Relaxed structures from a DFT study of these cases:
- a P vacancy with added H near the interface of Al2O3 on In-terminated InP(001)
- a P vacancy near the interface of Al2O3 on In-terminated InP(001)

They can include metastable forms and reference structures, such as a clean host or a free molecule. Learned potentials proposed many of the starting structures, and made any amorphous part.

A periodic cell (Al58H3In56O98P47, charge -1, net moment 1 μB), relaxed in HSE06:
262
Lattice="11.8136 0 0 0 11.8136 0 0.3338 0.4991 31.6408" pbc="T T T"
In 6.416 5.721 0.021
In 0.499 0.144 0.083
O 7.844 10.828 0.113
In 8.967 3.078 0.161
In 11.488 6.314 0.181
In 2.734 3.328 0.254
In 6.051 0.044 0.439
In 8.896 9.226 0.899
In 2.908 9.104 0.977
P 4.488 4.769 1.565
P 7.387 1.793 1.7
P 10.258 4.67 1.701
P 1.504 1.729 1.826
P 1.331 7.441 1.845
P 7.28 7.497 1.768
P 10.605 10.789 1.853
P 4.51 10.655 2.032
In 8.928 0.317 3.205
In 11.775 3.209 3.193
In 5.861 3.281 3.151
In 3.018 6.09 3.225
In 8.805 6.106 3.259
In 11.815 9.129 3.319
In 2.932 0.338 3.39
In 5.931 9.004 3.364
P 4.484 1.8 4.736
P 10.313 1.795 4.744
P 1.486 4.644 4.678
P 7.329 4.662 4.734
P 10.307 7.606 4.706
P 7.447 10.592 4.672
P 4.37 7.607 4.773
P 1.496 10.581 4.79
In 5.938 0.242 6.168
In 11.781 0.269 6.197
In 2.939 3.207 6.212
In 8.822 3.222 6.23
In 5.88 6.142 6.228
In 11.816 6.139 6.165
In 8.862 9.107 6.197
In 2.939 9.11 6.271
P 1.455 1.734 7.668
P 7.361 1.725 7.682
P 4.391 4.682 7.687
P 10.316 4.706 7.667
P 1.438 7.616 7.678
P 7.353 7.654 7.66
P 4.438 10.611 7.666
P 10.314 10.595 7.664
In 2.93 0.253 9.15
In 11.782 3.213 9.148
In 11.767 9.101 9.145
In 8.837 0.249 9.159
In 5.869 3.204 9.156
In 2.91 6.145 9.167
In 8.826 6.182 9.15
In 5.876 9.117 9.162
P 4.394 1.734 10.619
P 10.305 1.74 10.61
P 1.428 4.689 10.633
P 7.316 4.724 10.604
P 4.39 7.625 10.613
P 10.292 7.648 10.629
P 1.43 10.584 10.59
P 7.344 10.596 10.618
In 11.765 0.232 12.094
In 5.888 0.277 12.106
In 2.9 3.193 12.102
In 8.812 3.251 12.054
In 11.754 6.159 12.125
In 2.871 9.074 12.067
In 8.794 9.113 12.111
In 5.841 6.172 12.152
P 1.415 1.722 13.541
P 7.354 1.803 13.531
P 4.372 10.556 13.475
P 4.328 4.684 13.605
P 10.266 4.677 13.556
P 7.349 7.632 13.609
P 1.386 7.669 13.594
P 10.215 10.642 13.554
In 2.922 12.037 14.936
In 5.878 3.247 15.043
In 11.559 9.057 15.024
In 5.88 9.203 15.011
In 8.893 0.456 15.083
In 11.73 3.188 15.074
In 2.732 6.054 15.107
In 8.884 6.17 15.11
H 1.16 4.491 15.468
P 4.574 1.502 16.402
P 4.524 7.551 16.449
P 1.335 10.615 16.36
P 7.224 10.847 16.439
P 10.52 1.593 16.647
P 7.429 4.585 16.59
P 10.418 7.507 16.653
In 2.843 9.004 17.534
In 8.771 9.167 17.47
In 3.058 2.926 17.72
In 6.346 6.447 17.905
In 8.929 2.939 18.061
In 1.964 5.482 18.205
In 6.066 0.392 18.405
O 1.504 7.539 18.374
O 7.285 8.119 18.572
In 1.084 11.697 18.636
O 1.621 1.866 18.898
O 7.776 1.409 19.137
O 4.53 3.267 19.208
O 2.738 10.348 19.167
H 9.5 4.002 19.299
O 8.621 10.209 19.373
O 3.481 5.938 19.715
O 4.408 0.676 19.776
Al 0.831 8.156 19.836
O 5.632 10.188 19.849
O 0.849 4.553 19.908
Al 7.137 9.279 19.9
Al 4.734 4.757 20.037
O 6.131 5.828 19.961
O 11.228 9.164 19.96
Al 1.178 2.848 20.279
Al 10.083 10.628 20.326
Al 4.025 10.835 20.294
O 11.644 11.605 20.268
Al 4.429 2.197 20.779
Al 7.983 1.406 20.936
O 11.801 7.004 20.897
O 11.45 2.427 21.022
O 2.262 8.29 20.965
O 6.281 2.16 21.172
Al 3.142 6.805 21.184
O 9.559 0.458 21.31
O 2.654 2.891 21.279
Al 0.487 5.437 21.371
O 7.18 8.229 21.39
Al 6.248 6.701 21.529
O 4.804 4.008 21.635
Al 10.857 8.385 21.637
O 8.551 3.046 21.716
O 9.53 9.645 21.725
Al 11.395 0.751 21.819
O 3.173 10.633 21.94
Al 10.278 3.225 22.12
O 2.16 5.625 22.123
O 4.59 6.914 22.142
O 7.337 11.943 22.145
Al 6.749 3.65 22.155
O 4.305 1.112 22.374
O 10.92 4.877 22.355
Al 2.134 9.253 22.502
O 1.254 0.893 22.578
Al 3.096 4.057 22.61
O 6.953 5.432 22.561
O 9.776 7.402 22.68
Al 8.391 8.607 22.733
O 0.326 9.111 22.672
Al 5.985 1.053 22.82
Al 8.963 11.492 23
Al 2.862 12.094 23.02
O 10.842 11.496 23.264
O 10.983 2.328 23.474
O 6.511 2.666 23.601
Al 10.236 5.996 23.613
O 2.845 8.09 23.696
O 1.608 3.732 23.768
O 4.139 4.756 23.893
O 8.49 9.999 23.919
Al 1.035 2.041 23.965
Al 3.792 6.561 23.979
Al 11.799 10.266 24
O 7.544 7.721 24.066
O 8.826 1.107 24.157
O 1.815 10.357 24.198
Al 7.245 6.012 24.25
O 8.929 5.2 24.456
O 6.157 0.424 24.602
O 2.788 1.238 24.554
O 11.687 6.357 24.579
Al 7.333 1.724 24.81
Al 1.159 5.108 24.864
O 5.259 6.841 24.9
Al 10.276 1.649 25.102
Al 2.39 8.961 25.176
Al 8.137 8.971 25.334
O 12.06 1.442 25.428
Al 5.027 4.607 25.408
O 6.771 4.789 25.434
O 2.583 5.976 25.378
O 10.992 9.586 25.411
O 6.335 9.586 25.634
O 9.419 7.619 25.776
Al 8.499 4.141 25.917
Al 11.338 7.781 25.86
O 10.189 3.336 25.992
Al 3.678 1.433 26.074
O 4.589 3.007 26.146
Al 5.387 8.174 26.071
Al 6.069 11.268 26.082
O 7.808 2.511 26.251
O 1.234 8.328 26.326
O 3.704 8.776 26.31
O 9.718 0.49 26.513
O 1.023 4.308 26.454
O 4.563 11.861 26.762
O 8.582 9.75 26.92
Al 10.259 10.542 26.887
Al 0.741 1.001 27.016
O 4.477 5.357 27.027
Al 2.6 5.118 27.144
Al 11.402 3.615 27.249
O 11.088 6.569 27.201
O 12.052 11.2 27.246
O 2.379 1.471 27.32
Al 9.323 6.671 27.252
O 6.562 7.477 27.261
O 6.922 12.115 27.432
O 8.645 5.073 27.452
Al 8.413 1.316 27.607
Al 2.582 8.128 27.703
Al 4.789 3.677 27.899
O 11.529 2.023 28.059
O 1.918 6.469 28.097
Al 5.543 6.353 28.269
Al 7.667 8.882 28.273
O 3.052 3.831 28.375
O 10.815 9.449 28.426
O 4.153 7.602 28.49
Al 5.371 12.22 28.544
O 4.865 2.117 28.645
O 6.149 4.653 28.634
Al 12.084 6.168 28.562
O 8.843 7.495 28.678
O 6.114 9.701 28.671
O 8.555 2.712 28.762
O 11.674 4.463 28.821
O 1.996 9.561 28.824
Al 0.402 10.4 28.779
Al 7.871 4.284 28.917
Al 3.048 1.962 28.953
O 9.193 12.165 29.066
O 3.679 11.98 29.342
Al 10.646 1.258 29.428
Al 5.158 8.575 29.567
Al 10.019 8.426 29.686
O 11.483 7.139 29.82
O 8.496 9.574 29.767
O 6.06 7.092 29.947
O 11.779 11.743 29.903
Al 3.014 10.53 29.953
Al 8.013 11.23 29.993
O 6.426 12.071 30.028
O 1.717 2.179 30.146
Al 0.551 3.519 30.186
O 8.087 4.851 30.631
O 10.884 2.526 30.728
O 4.142 9.386 30.701
H 4.24 3.034 30.875
O 1.263 4.758 31.213
O 10.357 8.448 31.441
O 2.09 10.852 31.404

A periodic cell (Al58H3In56O98P47, charge -2), relaxed in HSE06:
262
Lattice="11.8136 0 0 0 11.8136 0 0.3338 0.4991 31.6408" pbc="T T T"
In 6.42 5.714 0.025
In 0.495 0.144 0.081
O 7.833 10.821 0.105
In 8.971 3.073 0.159
In 11.488 6.312 0.181
In 2.735 3.327 0.255
In 6.048 0.05 0.432
In 8.895 9.227 0.89
In 2.908 9.113 0.983
P 4.487 4.771 1.565
P 7.386 1.795 1.696
P 10.258 4.671 1.699
P 1.501 1.731 1.825
P 1.331 7.446 1.842
P 7.281 7.499 1.765
P 10.6 10.792 1.847
P 4.512 10.665 2.033
In 8.928 0.322 3.205
In 11.777 3.215 3.196
In 5.863 3.287 3.153
In 3.02 6.099 3.226
In 8.807 6.112 3.26
In 11.814 9.136 3.318
In 2.931 0.347 3.393
In 5.935 9.013 3.364
P 4.484 1.81 4.734
P 10.312 1.803 4.741
P 1.486 4.656 4.673
P 7.329 4.67 4.732
P 10.307 7.615 4.703
P 7.448 10.602 4.67
P 4.37 7.619 4.769
P 1.494 10.589 4.787
In 5.94 0.256 6.172
In 11.782 0.281 6.201
In 2.943 3.225 6.214
In 8.825 3.234 6.235
In 5.88 6.155 6.231
In 11.818 6.151 6.169
In 8.864 9.119 6.2
In 2.94 9.123 6.277
P 7.36 1.741 7.681
P 1.452 1.756 7.658
P 4.394 4.698 7.687
P 10.315 4.721 7.665
P 1.44 7.626 7.674
P 7.353 7.67 7.654
P 4.437 10.631 7.663
P 10.315 10.607 7.662
In 2.931 0.285 9.15
In 8.84 0.267 9.164
In 5.876 3.225 9.17
In 11.787 3.235 9.156
In 2.912 6.16 9.179
In 8.822 6.197 9.158
In 5.877 9.134 9.164
In 11.771 9.114 9.151
P 4.387 1.767 10.622
P 10.303 1.764 10.605
P 1.43 4.704 10.638
P 7.314 4.748 10.613
P 4.393 7.646 10.607
P 10.296 7.656 10.624
P 1.431 10.614 10.57
P 7.345 10.616 10.612
In 5.887 0.305 12.104
In 11.768 0.254 12.09
In 2.912 3.233 12.141
In 8.823 3.283 12.068
In 11.762 6.178 12.148
In 2.868 9.102 12.055
In 8.799 9.126 12.107
In 5.818 6.189 12.179
P 1.419 1.726 13.54
P 7.343 1.839 13.524
P 4.389 10.568 13.46
P 10.204 10.674 13.541
P 10.298 4.668 13.581
P 4.276 4.769 13.649
P 1.396 7.711 13.567
P 7.358 7.652 13.602
In 2.926 12.027 14.929
In 5.858 3.31 15.015
In 11.568 9.082 14.995
In 5.91 9.246 15.021
In 8.866 0.47 15.079
In 11.74 3.137 15.142
In 8.896 6.184 15.106
In 2.616 6.107 15.253
H 1.099 4.403 15.617
P 4.554 1.558 16.36
P 4.577 7.613 16.423
P 1.353 10.599 16.355
P 7.233 10.876 16.465
P 7.432 4.599 16.581
P 10.422 7.544 16.634
P 10.49 1.55 16.661
In 8.768 9.18 17.488
In 2.868 8.991 17.55
In 2.985 2.924 17.709
In 6.334 6.467 17.886
In 8.947 2.968 18.048
In 1.979 5.487 18.085
In 6.042 0.57 18.299
O 1.513 7.553 18.389
O 7.337 8.081 18.593
In 1.075 11.652 18.639
O 1.633 1.789 18.941
O 7.778 1.451 19.125
O 4.548 3.195 19.192
O 2.718 10.329 19.184
H 9.532 4.031 19.281
O 8.59 10.198 19.406
O 3.488 5.901 19.675
O 4.482 0.601 19.78
Al 0.826 8.144 19.843
O 0.843 4.53 19.89
O 6.128 5.793 19.943
Al 7.116 9.228 19.922
Al 4.734 4.709 19.993
O 11.205 9.133 19.969
O 5.549 9.964 19.962
Al 1.178 2.832 20.266
Al 10.065 10.6 20.334
Al 4.036 10.765 20.301
O 11.63 11.564 20.274
Al 4.43 2.151 20.759
Al 7.981 1.388 20.924
O 11.8 6.989 20.91
O 11.452 2.4 21.024
O 2.261 8.263 20.973
Al 3.151 6.774 21.139
O 6.28 2.13 21.173
O 9.554 0.443 21.311
O 2.659 2.865 21.272
Al 0.493 5.414 21.344
O 7.212 8.165 21.406
Al 6.242 6.664 21.509
O 4.811 3.991 21.613
Al 10.854 8.367 21.646
O 8.549 3.029 21.709
Al 11.393 0.722 21.804
O 9.53 9.634 21.752
O 3.156 10.615 21.952
Al 10.278 3.205 22.11
Al 6.736 3.629 22.141
O 2.17 5.605 22.103
O 4.583 6.891 22.13
O 7.338 11.922 22.143
O 10.927 4.856 22.344
O 4.301 1.093 22.365
Al 2.134 9.227 22.502
O 1.243 0.873 22.582
Al 3.105 4.039 22.586
O 6.954 5.407 22.555
O 9.781 7.384 22.7
Al 8.389 8.579 22.745
O 0.326 9.097 22.677
Al 5.984 1.034 22.805
Al 8.959 11.465 22.994
Al 2.856 12.082 23.011
O 10.838 11.485 23.272
O 10.976 2.33 23.483
O 6.508 2.65 23.592
Al 10.252 5.966 23.603
O 2.842 8.075 23.706
O 1.61 3.716 23.76
O 4.14 4.74 23.875
Al 3.789 6.544 23.939
O 8.478 9.978 23.929
Al 1.026 2.031 23.956
Al 11.798 10.253 24.002
O 7.537 7.696 24.088
O 8.822 1.084 24.158
Al 7.273 5.979 24.233
O 1.805 10.339 24.221
O 2.787 1.228 24.547
O 8.943 5.174 24.453
O 6.151 0.41 24.596
O 11.69 6.335 24.584
Al 7.329 1.709 24.798
Al 1.164 5.084 24.857
O 5.231 6.809 24.908
Al 10.273 1.632 25.093
Al 2.385 8.943 25.183
Al 8.129 8.952 25.341
O 12.058 1.431 25.426
Al 5.018 4.643 25.402
O 6.773 4.783 25.432
O 2.587 5.946 25.378
O 10.989 9.569 25.414
O 6.323 9.57 25.64
O 9.417 7.605 25.786
Al 8.495 4.123 25.918
Al 11.334 7.761 25.859
O 10.18 3.315 26.002
Al 3.678 1.439 26.061
O 4.577 3.024 26.14
Al 5.378 8.152 26.063
Al 6.062 11.257 26.075
O 7.798 2.493 26.245
O 1.23 8.307 26.335
O 3.699 8.758 26.323
O 9.717 0.473 26.514
O 1.019 4.291 26.453
O 4.562 11.865 26.757
O 8.576 9.735 26.926
Al 10.256 10.525 26.882
Al 0.742 0.988 27.009
O 4.474 5.362 27.042
Al 2.595 5.107 27.137
Al 11.4 3.597 27.247
O 11.085 6.551 27.204
O 12.051 11.188 27.247
O 2.379 1.465 27.312
Al 9.321 6.654 27.256
O 6.548 7.471 27.27
O 6.92 12.097 27.431
O 8.639 5.059 27.453
Al 8.408 1.302 27.599
Al 2.577 8.113 27.711
Al 4.785 3.676 27.891
O 11.53 2.007 28.06
O 1.916 6.453 28.101
Al 5.532 6.348 28.281
Al 7.662 8.868 28.276
O 3.047 3.822 28.375
O 10.813 9.437 28.426
O 4.142 7.596 28.514
Al 5.367 12.218 28.534
O 4.863 2.114 28.637
O 6.143 4.647 28.642
Al 12.082 6.151 28.563
O 8.838 7.481 28.682
O 6.118 9.695 28.689
O 8.545 2.699 28.759
O 11.67 4.447 28.82
O 1.992 9.552 28.832
Al 0.398 10.389 28.779
Al 3.045 1.957 28.944
Al 7.865 4.272 28.916
O 9.187 12.155 29.066
O 3.676 11.974 29.336
Al 10.643 1.243 29.424
Al 5.155 8.57 29.578
Al 10.017 8.416 29.684
O 11.477 7.123 29.82
O 8.497 9.563 29.77
O 11.774 11.73 29.904
O 6.059 7.087 29.956
Al 3.012 10.527 29.954
Al 8.001 11.218 29.984
O 6.419 12.071 30.023
O 1.717 2.168 30.144
Al 0.552 3.507 30.182
O 8.087 4.843 30.63
O 10.884 2.513 30.726
O 4.142 9.389 30.71
H 4.241 3.026 30.881
O 1.263 4.749 31.208
O 10.363 8.448 31.438
O 2.092 10.857 31.406

A periodic cell (Al58H3In56O98P47, charge +1, net moment 1 μB), relaxed in HSE06:
262
Lattice="11.8136 0 0 0 11.8136 0 0.3338 0.4991 31.6408" pbc="T T T"
In 6.425 5.732 0.006
In 0.526 0.129 0.077
O 7.881 10.818 0.124
In 8.974 3.078 0.164
In 11.49 6.32 0.179
In 2.748 3.339 0.253
In 6.077 0.022 0.454
In 8.927 9.222 0.933
In 2.931 9.08 0.966
P 4.513 4.766 1.564
P 7.409 1.781 1.705
P 10.28 4.663 1.702
P 1.533 1.72 1.822
P 1.35 7.426 1.847
P 7.302 7.489 1.773
P 10.641 10.787 1.865
P 4.528 10.632 2.032
In 5.888 3.275 3.144
In 8.958 0.313 3.206
In 11.803 3.201 3.186
In 3.045 6.083 3.223
In 8.83 6.096 3.258
In 0.037 9.119 3.32
In 2.961 0.331 3.383
In 5.956 8.993 3.366
P 4.518 1.788 4.736
P 1.518 4.633 4.681
P 7.36 4.649 4.738
P 10.339 7.596 4.709
P 7.478 10.581 4.676
P 10.348 1.786 4.75
P 4.4 7.593 4.783
P 1.532 10.572 4.794
In 5.974 0.234 6.161
In 11.817 0.258 6.19
In 2.977 3.197 6.201
In 8.855 3.212 6.225
In 5.92 6.133 6.223
In 11.854 6.133 6.156
In 8.899 9.099 6.192
In 2.978 9.105 6.268
P 1.498 1.719 7.668
P 7.4 1.711 7.692
P 4.436 4.666 7.69
P 10.358 4.693 7.667
P 1.477 7.61 7.683
P 7.398 7.641 7.668
P 4.481 10.602 7.676
P 10.353 10.584 7.674
In 2.977 0.25 9.139
In 11.822 3.194 9.125
In 2.964 6.142 9.145
In 8.882 6.173 9.137
In 11.81 9.094 9.14
In 8.877 0.234 9.156
In 5.91 3.188 9.151
In 5.925 9.107 9.153
P 4.433 1.724 10.641
P 10.359 1.724 10.62
P 1.478 4.671 10.614
P 7.373 4.709 10.604
P 4.442 7.611 10.617
P 10.35 7.627 10.644
P 1.48 10.581 10.599
P 7.391 10.58 10.633
In 8.856 3.23 12.03
In 2.931 9.07 12.047
In 11.811 0.209 12.088
In 5.933 0.263 12.102
In 2.948 3.213 12.084
In 5.904 6.16 12.129
In 11.856 6.154 12.096
In 8.853 9.097 12.101
P 7.424 1.776 13.543
P 4.406 10.551 13.487
P 1.477 1.733 13.583
P 4.399 4.664 13.604
P 10.324 4.703 13.564
P 7.412 7.607 13.604
P 1.458 7.659 13.598
P 10.286 10.604 13.575
In 11.414 2.86 14.86
In 5.927 3.205 15.03
In 11.619 9.004 15.045
In 5.951 9.194 14.969
In 2.954 11.993 14.979
In 8.88 0.335 15.08
In 2.92 6.151 15.073
In 8.912 6.165 15.14
P 4.652 1.431 16.404
P 4.638 7.544 16.45
P 1.362 10.576 16.392
P 7.258 10.786 16.476
P 7.452 4.555 16.592
P 10.474 1.533 16.73
P 10.471 7.455 16.676
In 2.909 8.937 17.488
In 8.85 9.133 17.502
In 3.15 2.898 17.666
In 6.41 6.411 17.931
In 8.86 2.936 18.104
In 1.922 5.428 18.116
H 0.613 1.919 18.173
O 1.554 7.474 18.315
In 6.074 0.332 18.448
O 7.327 8.101 18.579
O 1.368 1.841 18.793
In 0.938 11.164 18.817
O 7.754 1.39 19.174
O 4.536 3.231 19.185
O 2.817 10.213 19.179
H 9.514 3.973 19.321
O 8.643 10.224 19.373
O 11.485 9.423 19.507
O 3.434 5.872 19.645
Al 0.822 8.147 19.725
O 4.343 0.664 19.762
O 0.751 4.559 19.827
O 5.688 10.239 19.83
Al 7.171 9.273 19.892
Al 4.705 4.727 20.018
O 6.104 5.797 19.957
Al 1.074 2.866 20.277
Al 10.104 10.634 20.345
Al 4.048 10.817 20.306
O 11.622 11.663 20.424
Al 4.391 2.168 20.788
O 11.676 7.059 20.77
O 2.192 8.225 20.939
Al 7.929 1.387 20.978
O 11.372 2.446 21.019
Al 3.093 6.747 21.123
O 6.231 2.158 21.188
O 2.58 2.859 21.188
Al 0.388 5.463 21.291
O 9.492 0.407 21.372
O 7.165 8.207 21.37
Al 6.211 6.684 21.523
O 4.709 3.975 21.614
O 9.643 9.427 21.56
O 8.501 3.031 21.741
Al 10.897 8.253 21.82
O 3.171 10.592 21.92
Al 11.336 0.808 21.952
O 2.062 5.59 22.032
Al 10.223 3.24 22.138
O 4.535 6.878 22.081
Al 6.716 3.634 22.184
O 7.271 11.951 22.193
O 10.877 4.89 22.344
O 4.243 1.088 22.38
Al 2.153 9.206 22.473
O 1.234 0.882 22.623
Al 3.033 4.042 22.567
O 6.89 5.415 22.566
Al 8.399 8.55 22.691
O 0.349 9.095 22.686
O 9.779 7.339 22.784
Al 5.915 1.046 22.873
Al 8.897 11.556 23.072
Al 2.822 12.024 23.063
O 10.79 11.466 23.313
O 10.945 2.264 23.436
O 6.437 2.662 23.628
Al 10.206 5.934 23.707
O 2.841 8.068 23.679
O 1.594 3.71 23.75
O 8.514 9.963 23.818
O 4.098 4.734 23.867
Al 1.077 2.016 24.015
Al 3.785 6.541 23.992
O 7.548 7.706 24.037
Al 11.808 10.272 24.023
O 8.768 1.143 24.2
O 1.84 10.365 24.172
Al 7.149 6.018 24.272
O 8.863 5.152 24.461
O 6.11 0.419 24.635
O 2.774 1.201 24.586
O 11.69 6.317 24.589
O 5.29 6.852 24.832
Al 7.261 1.737 24.864
Al 1.168 5.085 24.872
Al 10.251 1.649 25.132
Al 2.404 8.953 25.162
Al 8.154 8.953 25.29
O 12.04 1.455 25.443
Al 4.989 4.5 25.383
O 6.72 4.754 25.432
O 2.581 5.972 25.364
O 10.995 9.565 25.406
O 6.356 9.574 25.589
O 9.431 7.584 25.745
Al 8.461 4.131 25.935
Al 11.345 7.766 25.869
O 10.176 3.337 25.984
Al 5.405 8.166 26.042
Al 3.67 1.369 26.112
O 4.583 2.934 26.143
Al 6.064 11.231 26.111
O 7.781 2.511 26.291
O 1.244 8.32 26.302
O 3.72 8.752 26.281
O 1.033 4.277 26.448
O 9.708 0.48 26.513
O 4.55 11.797 26.789
O 8.587 9.733 26.876
Al 10.258 10.532 26.892
Al 0.729 0.994 27.033
O 4.471 5.31 26.984
Al 2.602 5.092 27.159
O 11.088 6.556 27.201
Al 9.32 6.659 27.243
O 6.57 7.446 27.216
O 12.048 11.186 27.23
O 2.371 1.439 27.343
Al 11.395 3.607 27.251
O 6.921 12.1 27.435
O 8.632 5.067 27.454
Al 8.407 1.305 27.631
Al 2.589 8.108 27.689
Al 4.794 3.645 27.899
O 11.511 2.016 28.058
O 1.913 6.455 28.082
Al 5.551 6.329 28.236
Al 7.664 8.879 28.246
O 3.059 3.807 28.377
O 10.809 9.446 28.416
O 4.158 7.566 28.458
O 4.87 2.083 28.64
O 6.144 4.634 28.621
Al 12.082 6.16 28.57
O 6.087 9.679 28.597
Al 5.373 12.18 28.567
O 8.841 7.497 28.656
O 8.557 2.703 28.778
O 11.681 4.453 28.819
O 2.001 9.545 28.802
Al 0.406 10.388 28.77
Al 7.867 4.273 28.927
Al 3.053 1.938 28.975
O 9.203 12.156 29.068
Al 10.653 1.253 29.442
O 3.682 11.962 29.366
Al 5.158 8.554 29.532
Al 10.008 8.424 29.679
O 8.476 9.568 29.738
O 11.478 7.138 29.817
O 6.078 7.083 29.912
Al 3.014 10.503 29.948
O 11.792 11.734 29.892
Al 8.038 11.223 30.011
O 6.437 12.029 30.041
O 1.711 2.163 30.149
Al 0.556 3.513 30.194
O 8.088 4.849 30.632
O 10.888 2.523 30.733
O 4.149 9.356 30.679
H 4.233 3.043 30.851
O 1.273 4.757 31.208
O 10.352 8.453 31.431
O 2.09 10.815 31.4
